{"compound": "cubic cadmium(II) telluride", "space_group": "F4̄3m", "system": "ε = +3.6% along [001], all other strain components zero", "method": "B3LYP+D3(BJ)", "remark": "doubtful: it includes the strain energy of another functional's geometry", "energy relative to the unstrained cell [meV/atom]": 4.961}
{"compound": "HfMnB", "space_group": "P6̄2m", "method": "MACE-MPA-0 (machine-learned potential)", "shear modulus (Hill average) [GPa]": 126.2, "Young's modulus (Hill average) [GPa]": 319.9, "elastic constant C11 [GPa]": 408.9, "elastic constant C12 [GPa]": 159.1, "elastic constant C13 [GPa]": 151.5, "elastic constant C33 [GPa]": 330.4}
{"compound": "Fe₂Co₇Pd", "space_group": "P3m1", "method": "PET-OMat-S (machine-learned potential)", "bulk modulus [GPa]": 147}
{"compound": "ordered Zr₀.₂₅Ti₀.₇₅Si", "space_group": "Pmmm", "system": "[100] axis strained uniaxially by +2%", "method": "WC", "density of states within about 0.2 eV of the Fermi level [states/eV per atom]": 0.566}